PBEsol+D3(BJ) gives a Br dopant on a S site in Cu<sub>2</sub>STe [P4mm, tetragonal] (doped with 12.5% bromine) a density of states within about 0.4 eV of the Fermi level of 0.566 states/eV per atom.

HSE06 hybrid DFT gives a (100)-oriented SrMgPd<sub>2</sub>Ga surface [I-4m2, tetragonal] (slab thickness = 8.4 Å) a work function of 3.55 eV.

DFT (PBEsol) predicts that a (110)-oriented ScZrZn<sub>2</sub> surface [Fm-3m, cubic] (slab thickness = 4.7 Å) (remark: doubtful) has a density of states within about 0.2 eV of the Fermi level of 1.468 states/eV per atom.

HISS gives a (001)-cut slab of Ca<sub>3</sub>Ni<sub>4</sub>In<sub>4</sub> (thickness ≈ 8 Å, indices referred to the ordered cell, Tl substituted for the outermost In) a theoretical band gap of 0.00 eV.

TASK gives a (10-10)-oriented ScAgSn surface [P6<sub>3</sub>mc, hexagonal] (slab thickness = 11.8 Å) a density of states within about 0.2 eV of the Fermi level of 0.283 states/eV per atom.

HSEsol predicts that a (100)-oriented VMoRu surface [P4/nmm, tetragonal] (slab thickness = 7.5 Å) has a density of states within about 0.2 eV of the Fermi level of 0.623 states/eV per atom.

OFR2 gives a neutral Sr vacancy (15-fold site) in Sr<sub>3</sub>Zn<sub>3</sub>Al [P-1, triclinic] (supercell of 28 atoms) a density of states within about 0.4 eV of the Fermi level of 0.678 states/eV per atom.

DFT (PBEsol) predicts that a (11-20)-oriented PtNi<sub>2</sub>Cu<sub>3</sub> surface [P-6m2, hexagonal] (slab thickness = 5.2 Å) has a work function of 4.85 eV.

r2SCAN meta-GGA gives a neutral Y vacancy in a sheet of YHBrI (supercell of 36 atoms) a net spin moment of the cell of 3 μB.

r2SCAN meta-GGA predicts that a neutral Sr vacancy in Ba<sub>8</sub>Sr<sub>2</sub>Ca [P-1, triclinic] (supercell of 33 atoms) has a mean outward shift of the defect site's first shell of neighbours of -0.178 Å and a largest shift of a host atom of 0.297 Å.

SevenNet-l3i5 (machine-learned potential) gives the (100) surface of Mn4GaAl [Cmmm] (5.8 Å film) a surface energy of 1.57 J/m².

DFT (PBEsol) predicts that SrYLuF<sub>8</sub> [C2, monoclinic] has a mean electron effective mass of 0.68 electron masses.

OFR2 gives a (110)-oriented Ti<sub>2</sub>GaGe<sub>3</sub> surface [Amm2, orthorhombic] (slab thickness = 7.7 Å) a work function of 4.26 eV.

r2SCAN+D3(BJ) predicts that a Zr dopant on a Nb site (site 1 of 2) in Nb<sub>3</sub>S<sub>4</sub> [P-3m1, trigonal] (1 in every 12 substituted) has a density of states within about 0.4 eV of the Fermi level of 0.271 states/eV per atom.

vdW-DF3-opt1 predicts that a (10-10)-oriented CaNi<sub>2</sub>Ga surface [P6<sub>3</sub>/mmc, hexagonal] (slab thickness = 7.1 Å) has a density of states within about 0.2 eV of the Fermi level of 0.584 states/eV per atom.

rVV10 predicts that PdNb<sub>2</sub>Se<sub>6</sub> [C2/m, monoclinic] has a volume of 22.9 Å³ per atom.

r2SCAN meta-GGA predicts that a neutral Pd vacancy (site 2 of 4) in Cr2Pd9Sb [P4/mmm] (24-atom cell) has a mean outward shift of the defect site's first shell of neighbours of -0.036 Å and a largest shift of a host atom of 0.071 Å.

HISS gives Ta<sub>2</sub>Si [I4/mcm, tetragonal] a density of states within about 0.4 eV of the Fermi level of 0.374 states/eV per atom.

DFT (PBEsol) gives a neutral Bi vacancy in CoCuSnBi [P3m1, trigonal] (36-atom cell, μ<sub>i</sub> = μ<sub>i</sub>(pure element)) a formation energy of 2.43 eV.

DFT (PBEsol) gives Re substituting for Y in YB6 [Pm-3m] (1 in 8) a substitution energy of 6.18 eV.

DFT (PBEsol) predicts that a (11-20)-cut slab of MgLa<sub>2</sub>HfO<sub>6</sub> (≈11 Å thick, O → S substitution at the outermost O sites) has a mean distance to the nearest neighbour of 2.134 Å, a height between the outermost atoms of 11.83 Å and a distance from a replaced site to the nearest atom of the rest of the film of 2.442 Å.

r2SCAN meta-GGA gives a (001)-oriented PdSbF<sub>6</sub> surface [Fm-3m, cubic] (slab thickness = 4.2 Å) a mean distance to the nearest neighbour of 1.956 Å, a distance between the film's outermost nuclei of 3.734 Å and a shortest distance between two atoms of 1.867 Å.

rMS-RPBEl gives a (001)-oriented WP<sub>4</sub> surface [C2/c, monoclinic] (slab thickness = 5.4 Å) (remark: doubtful: it includes the strain energy of another functional's geometry) a surface energy of 0.99 J/m².

TM predicts that SmOBr [P4/nmm, tetragonal] has a net magnetic moment of 1.67 μB per atom.

HSE06 hybrid DFT predicts that a (11-20)-oriented KAsSeO<sub>6</sub> surface [P312, trigonal] (slab thickness = 4.8 Å) has a surface energy of 0.33 J/m².

DFT-LDA predicts that a neutral Te self-interstitial in Sb<sub>6</sub>SSe<sub>3</sub>Te<sub>5</sub> [P1, triclinic] (30-atom cell, μ<sub>i</sub> = μ<sub>i</sub>(pure element)) (remark: doubtful: it includes the strain energy of another functional's geometry) has a formation energy of 1.24 eV.

r2SCAN-L gives Sr<sub>5</sub>Au<sub>2</sub>Ga [Fmmm, orthorhombic] a density of states within about 0.4 eV of the Fermi level of 0.776 states/eV per atom.

rev-vdW-DF2 predicts that a (0001)-oriented Au<sub>6</sub>AgSn<sub>8</sub> surface [R-3, rhombohedral] (slab thickness = 12.5 Å) has a density of states within about 0.2 eV of the Fermi level of 0.454 states/eV per atom.

r2SCAN meta-GGA predicts that a (100)-oriented Pd<sub>4</sub>Au<sub>5</sub> surface [I4/mmm, tetragonal] (slab thickness = 12.8 Å) has a theoretical band gap of 0.00 eV.

PBEsol+SOC predicts that a (100)-oriented RbMnSe<sub>2</sub> surface [I-4m2, tetragonal] (slab thickness = 5.9 Å) (remark: doubtful: the smearing may have much effect on the result) has a net magnetic moment of 0.99 μB per atom.

DFT (PBEsol) gives ScAsTe [Pnma, orthorhombic] a volume of 21.6 Å³ per atom.

r2SCAN meta-GGA predicts that a (11-20)-oriented Pb<sub>2</sub>CGe surface [R3m, rhombohedral] (slab thickness = 4.0 Å) has an electron affinity of 3.97 eV.